First-principles data

Calculations on Hf2O8TiZr (space group P-4m2, No. 115) (1/1 superlattice) with PBE (remark: doubtful) yield an orientationally averaged effective hole mass (harmonic average) of 1.159 m_e.
With GLLB-SC, we obtain for PbBr2 (space group P42/mnm) an orientationally averaged effective hole mass (harmonic average) of 1.183 m_e.
With AM05, we obtain for ordered SrSe0.5S0.5 (space group P4/mmm, No. 123) (1/1 superlattice) an orientationally averaged effective hole mass (harmonic average) of 0.456 m_e.
With PBE, we obtain for AlGaIn2O6 (space group R3, No. 146) an orientationally averaged effective hole mass (harmonic average) of 1.761 m_e.
Calculations on CdHg2MgTe4 (space group Pc, No. 7) (2/2 superlattice) with PBE yield an orientationally averaged effective hole mass (harmonic average) of 0.097 m_e.
Calculations on GaIn3S2Te2 (space group P3m1, No. 156) with optB86b-vdW yield an orientationally averaged effective hole mass (harmonic average) of 1.376 m_e.
Calculations on ordered SrTe0.25Se0.75 (space group Pm-3m, No. 221) with revTPSS yield an orientationally averaged effective hole mass (harmonic average) of 0.407 m_e.
With PBE, we obtain for cubic perovskite F3MgRb (space group Pm-3m, No. 221) (remark: doubtful) an orientationally averaged effective hole mass (harmonic average) of 2.646 m_e.
Calculations on BaO2 (space group Cmcm) with PBEsol yield an orientationally averaged effective hole mass (harmonic average) of 2.132 m_e.
Calculations on KPSn (space group P6_3mc, No. 186) with LAK yield an orientationally averaged effective hole mass (harmonic average) of 0.468 m_e.
With PBEsol, we obtain for AlInN4Sc2 (space group I-4m2, No. 119) (1/1 superlattice) an orientationally averaged effective hole mass (harmonic average) of 0.663 m_e.
Calculations on Ba2BrF2I (space group P4mm, No. 99) (1/1 superlattice) with LDA yield an orientationally averaged effective hole mass (harmonic average) of 0.995 m_e.
With LDA, we obtain for Al2AsPS4Se4 (space group P2, No. 3) (1/1 superlattice) an orientationally averaged effective hole mass (harmonic average) of 0.844 m_e.
With r2SCAN, we obtain for Li2Rb2SSe (space group P4mm, No. 99) (1/1 superlattice) an orientationally averaged effective hole mass (harmonic average) of 1.070 m_e.
With PBE, we obtain for InAl2PAs2 (space group Imm2) an orientationally averaged effective hole mass (harmonic average) of 0.195 m_e.
Calculations on zinc-blende GaP (space group F-43m) with GLLB-SC yield an orientationally averaged effective hole mass (harmonic average) of 0.230 m_e. In the lab, it shows a hole mass of 0.6 m_e (cubic).
With PW91, we obtain for Y2TaNbO8 (space group P1) (2 + 2 superlattice) an orientationally averaged effective hole mass (harmonic average) of 1.918 m_e.
Calculations on Mg2STe (space group R3m) with MS2 (remark: doubtful) yield an orientationally averaged effective hole mass (harmonic average) of 0.481 m_e.
Calculations on AgNaSe (space group P4/mmm, No. 123) (2/2 superlattice) with r2SCAN yield an orientationally averaged effective hole mass (harmonic average) of 0.383 m_e.
Calculations on AlGaPAs (space group Pmm2) (3 + 3 superlattice) with PBEsol yield an orientationally averaged effective hole mass (harmonic average) of 0.221 m_e.
Calculations on CsSnClI2 (space group Pmmm) with AM05 yield an orientationally averaged effective hole mass (harmonic average) of 0.368 m_e.
With PBEsol, we obtain for ordered In0.5Al0.5Sb (space group R3m, No. 160) an orientationally averaged effective hole mass (harmonic average) of 0.072 m_e.
With r2SCAN, we obtain for ordered Ba0.5Sr0.5O2 (space group Pmmn, No. 59) (2/2 superlattice) (remark: doubtful) an orientationally averaged effective hole mass (harmonic average) of 3.007 m_e.
Calculations on C4GeSiSn2 (space group P3m1, No. 156) (3/3 superlattice) with PBEsol+D3(BJ) yield an orientationally averaged effective hole mass (harmonic average) of 0.414 m_e.
With LDA, we obtain for Cl4Ti (space group P2/c, No. 13) (remark: doubtful) an orientationally averaged effective hole mass (harmonic average) of 0.983 m_e.
Calculations on K2ClI (space group R-3m) with PBEsol+D3(BJ) (remark: doubtful) yield an orientationally averaged effective hole mass (harmonic average) of 1.060 m_e.
With LDA, we obtain for WMoS2TeSe (space group P3m1) (1 + 1 superlattice) an orientationally averaged effective hole mass (harmonic average) of 0.859 m_e.
With LDA, we obtain for S4Se3TeW4 (space group Pm, No. 6) an orientationally averaged effective hole mass (harmonic average) of 0.835 m_e.
Calculations on ordered SnS0.5Se1.5 (space group P3m1, No. 156) with PBE+D3(BJ) yield an orientationally averaged effective hole mass (harmonic average) of 0.696 m_e.
Calculations on Al2B2N2AsP (space group P3m1) (2 + 2 superlattice) with PBEsol (remark: doubtful: the gap is so narrow that the bands may be inverted) yield an orientationally averaged effective hole mass (harmonic average) of 0.323 m_e.
With PBEsol, we obtain for HfN4Pb2Ti (space group Cm, No. 8) (1/1 superlattice) an orientationally averaged effective hole mass (harmonic average) of 0.734 m_e, a Hill-averaged shear modulus GH of 35.78 GPa, a polycrystalline Young's modulus (Hill) of 93.69 GPa, a frequency of the highest optical mode at Γ in the computed cell of 799.3 cm-1, a VRH Poisson's ratio of 0.309 and a longitudinal wave velocity of the polycrystalline aggregate of 3.858 km/s.
With r2SCAN, we obtain for As4CdGe2Mg (space group P222_1, No. 17) (2/2 superlattice) an orientationally averaged effective hole mass (harmonic average) of 0.115 m_e.